reaction MoCp(CO)2(NO)* → Mo(CO)2(NO)* + (Cp)* on Mo(110) precovered with 9.1 NH per nm², slab cell with a surface area of 1.75 nm² by rev-vdW-DF2 (remark: the layer has a lower arrangement that the search missed; the layer rearranges into a higher form than its reference, and a lower one may exist; a lower path may have been missed; DFT didn't follow the whole path) => TS Mo···C distance (bond cleavage) 3.66 Å, imaginary frequency of the transition state (magnitude, rigid slab) 81 cm-1, net adsorbate charge at the transition state from Bader analysis -2.00 e, zero-point energy correction to the forward activation energy -0.12 eV